compound; space group; system; theory; frequency of the lowest Γ-point optical mode (negative values denote imaginary frequencies) [cm-1]
fluorite-type CoSi2; Fm-3m; +3% shear strain between [001] and [110]; GFN1-xTB (tight binding); 302.2
ZnCdS2; No. 115; on the lattice of CdZnSe2; PBEsol; 72.49
MgZn2O3; P3m1; -0.75% biaxial strain in the (0001) plane; PBE; 82.18
Ga5AlN6; No. 8; -; MACE-MPA-0 (machine-learned potential); 138.0